Fr2KYCl6 in Fm-3m by r²SCAN+rVV10 -> m*_DOS (electrons) 1.5 m₀, electron effective density of states (Nc) at room temperature 4.6e+19 cm⁻³, energy separation to the next conduction band 0.00 eV, effective hole mass 3.2 m₀, hole density-of-states effective mass 11 m₀, effective density of states at the valence band edge at room temperature 9.4e+20 cm⁻³
Na3Ba7Pd2 in Cmmm by r2SCAN -> density of states at the Fermi level 0.74 per eV per atom
β-Mg3Sb2 by r²SCAN+rVV10 -> mean atoms-in-molecules (AIM) charge on Mg 1.57 e, mean atoms-in-molecules (AIM) charge on Sb -2.35 e
La2AuSn in Amm2 by r2SCAN -> unscreened Drude plasma frequency ħω_p 2.44 eV, smallest principal value of unscreened ħω_p 1.83 eV, lowest plasmon energy 12.09 eV, αs (opaque sample) 50 %, luminous transmittance of a 10 nm thick film 29 %, spectral width of the hyperbolic regime 0.00 eV